Computed values

MgHg3SeTe3 (space group R3m), on the lattice of MgCd3SeTe3 by PBEsol (remark: without LO-TO splitting) => top zone-centre optical mode 237 cm⁻¹
CaLaCu2As2 (space group P-3m1), on the lattice of CaLaPd2As2 by PBEsol (remark: without LO-TO splitting) => top zone-centre optical mode 194 cm⁻¹
Nb3Mo2Co (space group P4/mmm) by PBEsol (remark: without LO-TO splitting) => top zone-centre optical mode 249 cm⁻¹
monoclinic Cd4Zn2SeS3Te2 (space group C2), ε_biax = -4.5% in the (001) plane by MACE-MPA-0 (machine-learned potential) (remark: without LO-TO splitting) => top zone-centre optical mode 273 cm⁻¹
hexagonal intermetallic ZnAg6Al (space group P-6m2) by MACE-MPA-0 (machine-learned potential) (remark: without LO-TO splitting) => top zone-centre optical mode 194 cm⁻¹
ZnAlNO (space group Pmc21) by r²SCAN+D3(BJ)-ATM (remark: without LO-TO splitting) => top zone-centre optical mode 787 cm⁻¹
Ga2GeTe (space group I-42d) by PET-MAD-S 1.6 (machine-learned potential) (remark: without LO-TO splitting) => top zone-centre optical mode 295 cm⁻¹
monoclinic Fr2K3I2Br3 (space group C2/m) by r2SCAN (remark: without LO-TO splitting) => top zone-centre optical mode 149 cm⁻¹
cubic intermetallic Co4Ti3Fe (space group Im-3m) by PBEsol (remark: without LO-TO splitting) => top zone-centre optical mode 314 cm⁻¹
rhombohedral nickel rhodium fluoride NiRhF6 (space group R-3), ε_biax = +1.2% in the (0001) plane by PBEsol (remark: without LO-TO splitting) => top zone-centre optical mode 558 cm⁻¹
monoclinic intermetallic NbW4Mo (space group C2/m), under an applied pressure of 6 GPa by r2SCAN (remark: without LO-TO splitting) => top zone-centre optical mode 282 cm⁻¹
MnVCo6Si4 (space group C2/m) by SevenNet-0 (machine-learned potential) (remark: doubtful: it relaxed to a cell whose proportions differ from the given one's by over 8%; without LO-TO splitting) => top zone-centre optical mode 362 cm⁻¹
monoclinic Rb2HfCl2I4 (space group C2/m), -1% uniaxial strain parallel to [100] by PBEsol (remark: without LO-TO splitting) => top zone-centre optical mode 292 cm⁻¹
orthorhombic GeSiO4 (space group C222_1) by PBEsol (remark: without LO-TO splitting) => top zone-centre optical mode 1089 cm⁻¹
rhombohedral magnesium lanthanum hafnium oxide MgLa2HfO6 (space group R3) by MACE-MPA-0 (machine-learned potential) (remark: without LO-TO splitting) => top zone-centre optical mode 679 cm⁻¹
hexagonal tin selenide Sn2Se (space group P6_3/mmc) by BEEF-vdW (remark: without LO-TO splitting) => top zone-centre optical mode 129 cm⁻¹